DFT results

Q³ α-cristobalite SiO<sub>2</sub>(101) surface (4.9 SiOH nm⁻²), band of the O-H stretch of weakly hydrogen-bonded OH bonded to In and Si (one mode per cell) at the reacting site before the step In-O-H* + HfCl4 → In-O-HfCl3* + HCl (earlier: InMe3 binds at O-H and loses Me as CH4, then H2O replaces the grafted group's Me with OH, releasing CH4 (twice)), 1.6 nm² cell
functional: DFT-PBEsol
⟨d⟩ of the stretching bonds: 1.007 Å